First-principles data

formula, space group, experiment, method, B0 [GPa]
Cu2O, Pn-3m, "bulk modulus = 111.96 GPa (Cu2O type, adiabatic, Hill average from single-crystal elastic constants, ultrasonic pulse)", DFT-PBEsol, 136
LaLi₃PAs, "P3m1, no. 156", -, DFT-PBE, 54
CaZn5O6, R3, -, SevenNet-0 (machine-learned potential), 113
fcc Pd, -, "bulk modulus = 180.8 GPa (298 K, isothermal)", vdW-DF-cx, 198